DFT results

Y₃LaSi₄ (space group Cm, #8), Cm-ordered, unlike-pair fraction 39% / PBEsol / enthalpy of formation: -0.85 eV/atom
CoPt₄Fe₅ (space group Pmmm, #47) / r²SCAN (remark: doubtful: it includes the strain energy of another functional's geometry) / enthalpy of formation: -0.24 eV/atom
AlCrZr₄N₂ (space group P6̄m2, #187) / RPA@r²SCAN (remark: doubtful: it includes the strain energy of another functional's geometry) / enthalpy of formation: -0.86 eV/atom
Ga₃MnSr (space group Pm3̄m, #221) / HSE06 / enthalpy of formation: -0.20 eV/atom
Cu₂Ir₂Ru₃ (space group R3̄m, #166) / LDA (remark: doubtful: it includes the strain energy of another functional's geometry) / enthalpy of formation: 0.16 eV/atom
TaFeLaBaO₆ (space group I4̄, #82) / SCAN+rVV10 / enthalpy of formation: -3.10 eV/atom
Co4AgCu (space group Amm2) / r²SCAN+rVV10 (remark: doubtful: it includes the strain energy of another functional's geometry) / enthalpy of formation: 0.25 eV/atom
ZrRuFeGe (space group F-43m) / r²SCAN / enthalpy of formation: -0.38 eV/atom
Ga₂AuPdZr₂ (space group P3̄m1, #164), P3̄m1-ordered, unlike-pair fraction 38% / HSE06 (remark: doubtful: it includes the strain energy of another functional's geometry) / enthalpy of formation: -0.75 eV/atom
SrB2S4 (space group I4/m) / PET-MAD-S 1.6 (machine-learned potential) / enthalpy of formation: -1.11 eV/atom
C₆H₁₂N₄O₈Si (space group P1̄, #2) / PBEsol+D3(BJ) (remark: doubtful: it includes the strain energy of another functional's geometry) / enthalpy of formation: -0.43 eV/atom
HfTi4Se10 (space group P-3m1) / rev-vdW-DF2 / enthalpy of formation: -1.18 eV/atom
C₆H₁₈Si₂Po (space group C2/c, #15) / SG4 (remark: doubtful: it includes the strain energy of another functional's geometry) / enthalpy of formation: -0.18 eV/atom
ScBaB₂O₆ (space group R3̄, #148) / r²SCAN / enthalpy of formation: -2.95 eV/atom
GaNiAgSc (space group P6₃mc, #186) / TM (remark: doubtful: it includes the strain energy of another functional's geometry) / enthalpy of formation: -0.39 eV/atom
ordered InSe₀.₅S₀.₅ (space group P2/m, #10) / PBEsol / enthalpy of formation: -0.51 eV/atom
PtZnLa₂O₆ (space group R3̄, #148) / r²SCAN / enthalpy of formation: -2.49 eV/atom
Zr₆O₃N (space group R32, #155), R32-ordered, unlike-pair fraction 0% / PBEsol / enthalpy of formation: -2.11 eV/atom
Mo₂TaHfGe₂ (space group P4mm, #99) / LAK / enthalpy of formation: -0.28 eV/atom
MgLaPO (space group R3̄m, #166) / mBEEF (remark: doubtful: it includes the strain energy of another functional's geometry) / enthalpy of formation: -2.29 eV/atom
Hf4Ta4Ti7Mn (space group P-43m) / OFR2 / enthalpy of formation: 0.09 eV/atom
In₄BP₅ (space group R3m, #160) / HSE06 / enthalpy of formation: -0.08 eV/atom
aluminum niobate (space group P2/c, #13) / PBEsol / enthalpy of formation: -2.94 eV/atom
Ge₃PbC₄ (space group Pm, #6) / vdW-DF2 (remark: doubtful: it includes the strain energy of another functional's geometry) / enthalpy of formation: 0.93 eV/atom